Simulation summary

At the hybrid DFT (HSE06) level, Sr2PtIn6 (P-3m1) (remark: doubtful) shows a density of states within about 0.2 eV of the Fermi level of 0.494 states/eV per atom.
At the DFT (r2SCAN) level, a (10-10)-oriented SrAu6Si surface (R-3m) (film 9.7 angstroms in thickness) (remark: doubtful) shows a density of states within about 0.2 eV of the Fermi level of 0.327 states/eV per atom.
According to DFT-PBEsol, AgCu3In (P-1) has a density of states within about 0.2 eV of the Fermi level of 0.283 states/eV per atom, a shear modulus (Hill average) of 34.46 GPa, a Young's modulus (Hill average) of 94.26 GPa, a Poisson's ratio (Hill average) of 0.368, a longitudinal speed of sound in a polycrystal of 4.171 km/s and a transverse speed of sound in a polycrystal of 1.908 km/s.
At the r2SCAN+rVV10 level, Co3Ni (Pmmn) shows a density of states within about 0.2 eV of the Fermi level of 0.585 states/eV per atom, a spin polarisation near the Fermi level of -59.23 % and a largest spin moment on one atom of 1.901 μB.
According to vdW-DF2, the (001) surface of B20 PtAl (P213) (4.9 Å film) (remark: doubtful) has a density of states within about 0.2 eV of the Fermi level of 0.392 states/eV per atom.
At the DFT (LDA) level, Ru4Ir (R-3m) shows a density of states within about 0.2 eV of the Fermi level of 1.006 states/eV per atom.
At the BEEF-vdW level, a (100)-oriented Hf3Si2 surface (P4/mbm) (film 17.4 angstroms in thickness) shows a density of states within about 0.2 eV of the Fermi level of 0.790 states/eV per atom.
According to DFT-PBEsol, a (100)-oriented LaO2 surface (P-1) (film 8.8 angstroms in thickness) has a density of states within about 0.2 eV of the Fermi level of 0.726 states/eV per atom.
According to r2SCAN+SOC, a (11-20)-oriented SrYZn2Ga2 surface (P-3m1) (film 6.7 angstroms in thickness) has a density of states within about 0.2 eV of the Fermi level of 0.784 states/eV per atom.
According to BEEF-vdW, a 2D form of Zr2NbSe6 (C2/m) (number of layers: 1) has a density of states within about 0.2 eV of the Fermi level of 0.392 states/eV per atom.
At the DFT-PBEsol level, a (001)-oriented Sc2SbSe surface (Pmmn) (film 6.9 angstroms in thickness) shows a density of states within about 0.2 eV of the Fermi level of 0.555 states/eV per atom.
According to DFT (r2SCAN), a (10-11) film of FeSn (about 8 Å thick, with Pb for the outermost Sn) has a density of states within about 0.2 eV of the Fermi level of 0.460 states/eV per atom, a spin polarisation near the Fermi level of -29.73 % and a largest spin moment on one atom of 2.939 μB.
At the HISS level, a (11-20)-oriented Hf3NbAl2C2 surface (P3m1) (film 8.0 angstroms in thickness) shows a density of states within about 0.2 eV of the Fermi level of 0.369 states/eV per atom.
At the DFT (LDA) level, a sheet of V2Te3 (C2/m) (2 layers) shows a density of states within about 0.2 eV of the Fermi level of 0.642 states/eV per atom.
At the r2SCAN+D3(BJ) level, a (010)-oriented Ag4Al3 surface (Cm) (film 4.4 angstroms in thickness) shows a density of states within about 0.2 eV of the Fermi level of 0.421 states/eV per atom.
At the hybrid DFT (HSE06) level, a (110)-oriented Sc3RhGa2 surface (P4/mmm) (film 7.0 angstroms in thickness) shows a density of states within about 0.2 eV of the Fermi level of 0.612 states/eV per atom.
According to BEEF-vdW, a (100) surface slab of SrPt2ZnGe (approximately 9 Å thick, indexed in the unit cell of the ordered structure) (remark: doubtful) has a density of states within about 0.2 eV of the Fermi level of 0.455 states/eV per atom.
At the DFT (r2SCAN) level, a (101)-oriented Ta5Rh4Pd surface (P4/mmm) (film 5.6 angstroms in thickness) (remark: doubtful) shows a density of states within about 0.2 eV of the Fermi level of 0.936 states/eV per atom.
According to DFT (LDA), CoTe2 (C2/m) has a density of states within about 0.2 eV of the Fermi level of 0.463 states/eV per atom.
At the DFT (r2SCAN) level, TaNb2Si2 (P4/mbm) shows a density of states within about 0.2 eV of the Fermi level of 0.559 states/eV per atom.
At the hybrid DFT (HSE06) level, the (110) surface of PdNi4 (I4/mmm) (9.0 Å film) (remark: doubtful: the cells may be in different spin or electronic states, so their differences needn't come from the stated change) shows a density of states within about 0.2 eV of the Fermi level of 0.260 states/eV per atom, a spin polarisation near the Fermi level of -28.25 % and a largest spin moment on one atom of 1.184 μB.
At the DFT (LDA) level, the (010) surface of Ca2FeReO6 (P21/c) (8.3 Å film) (remark: doubtful) shows a density of states within about 0.2 eV of the Fermi level of 0.331 states/eV per atom, a spin polarisation near the Fermi level of -68.43 % and a largest spin moment on one atom of 3.318 μB.
At the DFT (LDA) level, a (100) film of Ni3Ge (about 9 Å thick) shows a density of states within about 0.2 eV of the Fermi level of 0.960 states/eV per atom.
At the hybrid DFT (HSE06) level, a (001) surface slab of NbV6Mo2 (approximately 9 Å thick, indexed in the unit cell of the ordered structure) shows a density of states within about 0.2 eV of the Fermi level of 0.943 states/eV per atom.